Relaxed structures from a DFT study of the gas-phase ligand exchange Hf(N(CH3)2)3Cp + Al(CH3)3 → Hf(N(CH3)2)2(CH3)Cp + Al(N(CH3)2)(CH3)2

They can include metastable forms and fragments. Learned potentials proposed many of the starting structures.

A free molecule (10 C, 20 H, 1 Hf and 2 N atoms, singlet), relaxed in ωB97X-D3(BJ):
33
pbc="F F F"
Hf -0.236 0.272 0.097
C -0.191 2.531 0.097
H 0.809 2.919 -0.17
H -0.907 2.96 -0.627
H -0.446 2.96 1.084
C 1.337 0.377 -2.256
H 2.112 -0.342 -2.587
H 1.781 0.964 -1.429
H 1.148 1.084 -3.086
N 0.121 -0.296 -1.82
C -0.467 -1.09 -2.871
H -0.749 -0.471 -3.746
H -1.373 -1.601 -2.515
H 0.235 -1.867 -3.236
C 1.571 0.264 2.482
H 0.737 0.95 2.718
H 1.551 -0.554 3.23
H 2.505 0.839 2.639
N 1.461 -0.227 1.124
C 2.536 -1.124 0.764
H 2.405 -1.487 -0.268
H 2.575 -2.012 1.427
H 3.525 -0.627 0.827
C -2.04 0.163 1.84
H -1.881 0.72 2.764
C -2.685 0.656 0.674
H -3.097 1.656 0.548
C -2.675 -0.372 -0.297
H -3.075 -0.299 -1.308
C -2.016 -1.499 0.262
H -1.832 -2.451 -0.236
C -1.636 -1.172 1.59
H -1.106 -1.824 2.284

The products' complex (1 Al, 14 C, 32 H, 1 Hf and 3 N atoms, singlet), relaxed in ωB97X-D3(BJ):
51
pbc="F F F"
Hf 0.528 0.921 0.032
C 1.478 -2.354 0.081
H 1.254 -3.412 -0.147
H 2.477 -2.131 -0.334
H 1.531 -2.27 1.174
N 0.448 -1.465 -0.473
C 0.385 -1.715 -1.919
H -0.455 -1.181 -2.375
H 0.253 -2.794 -2.128
H 1.311 -1.386 -2.424
C -2.388 0.497 1.659
H -3.02 -0.207 2.231
H -2.318 1.435 2.232
H -2.901 0.711 0.712
N -1.063 -0.083 1.41
C -0.399 -0.278 2.709
H -0.23 0.688 3.218
H 0.574 -0.777 2.585
H -1.005 -0.913 3.378
C -1.225 1.381 -2.098
H -1.564 2.401 -2.361
H -1.593 0.677 -2.869
H -1.749 1.112 -1.161
N 0.213 1.302 -1.928
C 0.922 1.518 -3.162
H 0.582 0.814 -3.948
H 0.77 2.543 -3.556
H 2.001 1.36 -3.029
C 2.76 0.337 1.039
H 2.9 -0.64 1.493
C 2.333 1.506 1.709
H 2.058 1.581 2.761
C 2.32 2.568 0.772
H 2.027 3.595 0.976
C 2.74 2.055 -0.476
H 2.82 2.628 -1.398
C 3 0.671 -0.321
H 3.33 -0.014 -1.102
Al -1.22 -1.75 0.441
C -0.594 2.806 0.687
H -0.51 3.02 1.77
H -1.671 2.791 0.453
H -0.18 3.684 0.161
C -2.764 -1.732 -0.785
H -2.886 -0.853 -1.437
H -2.716 -2.614 -1.45
H -3.7 -1.835 -0.208
C -1.199 -3.298 1.667
H -1.191 -4.245 1.097
H -2.122 -3.316 2.274
H -0.352 -3.342 2.371

The reactants' complex (1 Al, 14 C, 32 H, 1 Hf and 3 N atoms, singlet), relaxed in ωB97X-D3(BJ):
51
pbc="F F F"
Hf -0.56 0.437 -0.606
C 2.06 -1.033 -0.404
H 3.069 -1.226 -0.011
H 1.504 -1.979 -0.339
H 2.148 -0.737 -1.465
N 1.379 0.013 0.394
C 2.297 1.158 0.531
H 1.803 1.992 1.045
H 2.661 1.507 -0.45
H 3.181 0.876 1.13
C 0.913 1.982 -2.77
H 1.329 2.386 -1.834
H 1.772 1.713 -3.415
H 0.369 2.809 -3.27
N 0.051 0.844 -2.517
C -0.576 0.383 -3.741
H 0.173 0.014 -4.47
H -1.285 -0.43 -3.538
H -1.139 1.199 -4.238
C -2.967 -1.727 -0.446
H -2.845 -2.623 0.19
H -3.607 -2.009 -1.304
H -3.505 -0.976 0.146
N -1.685 -1.225 -0.891
C -0.965 -2.248 -1.64
H -1.555 -2.6 -2.508
H -0.729 -3.128 -1.012
H -0.016 -1.858 -2.042
C -1.048 2.027 1.284
H -0.427 1.983 2.175
C -2.241 1.296 1.071
H -2.685 0.592 1.774
C -2.732 1.622 -0.221
H -3.625 1.216 -0.693
C -1.849 2.567 -0.802
H -1.944 3.007 -1.794
C -0.806 2.812 0.126
H 0.035 3.49 -0.023
Al 1.123 -0.798 2.238
C 0.992 0.641 3.615
H -0.042 0.875 3.923
H 1.495 0.256 4.521
H 1.491 1.599 3.384
C -0.516 -1.915 2.096
H -0.569 -2.476 3.048
H -0.488 -2.673 1.295
H -1.474 -1.38 2.005
C 2.757 -1.889 2.538
H 3.706 -1.333 2.423
H 2.739 -2.24 3.586
H 2.832 -2.794 1.909
